DFT results

- O guest atom in an interstitial hole of the asymmetric 64° (8 -9 1 12)/(3 2 -5 -18) grain boundary of A3 (hcp) Ru, site ranked 30 of 159 by stability with a machine-learned interatomic potential (1 = most stable), 0.8 solute atoms/nm²: DFT-r2SCAN (remark: not checked against measurements) E_seg relative to the most stable site in bulk Ru (negative if bound) -1.85 eV